Q: What does GFN1-xTB (tight binding) give for Ti5NbC3 [P31m] (remark: without LO-TO splitting)?
A: The top optical phonon is 562 cm⁻¹.

Task: estimate the PET-OMat-S (machine-learned potential) result for Al2HfN [Immm].
Answer: energy of formation -0.57 eV per atom

Task: estimate the r2SCAN+D3(BJ)-ATM result for the Hf-Cu-Ga compound HfCuGa2 [No. 123].
Answer: volume 15.4 Å³ per atom

Task: estimate the rVV10 result for HfZrS2Se2 [No. 8] (remark: without LO-TO splitting).
Answer: top optical phonon 293 cm⁻¹

Task: estimate the DFT-LDA result for zirconium platinum silicide (Zr2PtSi2) [No. 71].
Answer: energy of formation -1.12 eV per atom

Task: estimate the PET-MAD-S 1.6 (machine-learned potential) result for ordered Sn0.2Ge0.4Si0.4 [No. 44].
Answer: volume 24.0 Å³ per atom

Q: What does PET-OMat-S (machine-learned potential) give for BeHg3S2Te2 [No. 160] (remark: without LO-TO splitting)?
A: The top optical phonon is 564 cm⁻¹.

Q: What does r2SCAN meta-GGA give for gallium boride (GaB2) [No. 191]?
A: The density of states within about 0.4 eV of the Fermi level is 0.152 states/eV per atom and the highest zone-centre vibration of the computed cell is 893.6 cm⁻¹.

Q: What does DFT (PBEsol) give for the Ti-Cu-Zn compound Ti3Cu2Zn [No. 123] (fixed Sc3Cu2Zn cell)?
A: The computed band gap is 0.00 eV.

Task: estimate the r2SCAN meta-GGA result for the V-Ni-Pt compound VNiPt2 [No. 123].
Answer: net moment 0.28 μB per atom

Task: estimate the r2SCAN meta-GGA result for zinc selenide (ZnSe) (sheared by +1.12% between the [110] and [001] axes).
Answer: computed smallest direct gap 1.838 eV
In experiments on ZnSe (F-43m), the band gap is 2.7 eV (p-type).

Task: estimate the DFT (PBEsol) result for the Mo-Ni-Al compound MoNiAl2 [No. 225] ((001) biaxial strain, ε = +1%).
Answer: volume 13.4 Å³ per atom